DFT (r2SCAN) predicts that TiK4O4 in P-42_1c has a calculated E_gap of 4.20 eV.
r2SCAN+U gives In2MoO5 in I-4 a calculated minimum direct energy gap of 1.03 eV.
DFT (r2SCAN) predicts that AlHfC in P1 has a V/N of 13.9 Å³ per atom.
r2SCAN+U predicts that V4CuO11 in Cm (remark: the magnetic order is undecided) has a magnetic moment per atom of 0.06 Bohr magnetons per atom.
r2SCAN+rVV10 predicts that V2Bi4NaKO12 in P1 has a calculated E_gap of 3.04 eV.
r2SCAN+U predicts that InNiO3 in P31c has a maximum atomic magnetic moment μ_max of 1.67 μB, a saturation magnetization of 0.00 T and a ferromagnetic stabilization energy relative to the lowest competing magnetic order of -1 meV per magnetic atom.
vdW-DF-cx gives gallium(II) selenide (GaSe) in Pbca a density of 5.45 g/cm^3. In the lab, GaSe (hexagonal, layered) shows a density of 5.03 g/cm³.
DFT (r2SCAN) predicts that WIn3O6 in P4mm has a formation energy from the elements of -1.78 eV atom⁻¹.
DFT (r2SCAN) gives Sn2NbLa in Cmcm a formation energy from the elements of -0.55 eV atom⁻¹.
DFT (r2SCAN) predicts that FeLaGeO5 in C2/c has a maximum atomic magnetic moment μ_max of 3.75 μB, a saturation magnetization of 0.00 T and a ferromagnetic stabilization energy relative to the lowest competing magnetic order of -171 meV per magnetic atom.
DFT (r2SCAN) predicts that Y5C3P in C2/m has a formation energy from the elements of -0.73 eV atom⁻¹.
DFT (r2SCAN) predicts that Ru2O5 in Pnma has a density of 6.28 g/cm^3, an E_hull (compound itself excluded from the hull) of 8 meV/atom, a cohesive energy of 4.85 eV atom⁻¹ and a Fermi-level density of states of 0.07 per eV per atom.
DFT (r2SCAN) predicts that Ni8Ba7KO24 in P-6m2 has a V/N of 13.2 Å³ per atom.
DFT (r2SCAN) predicts that GdNbSiN4 in Fddd has a V/N of 13.2 Å³ per atom.
r2SCAN+rVV10 predicts that W3Sn2O8 in R3m (spin-paired calculation) has a V/N of 14.9 Å³ per atom.
DFT-PBEsol predicts that Ni20Ca7H23 in I4/mmm has a density of 5.46 g/cm^3.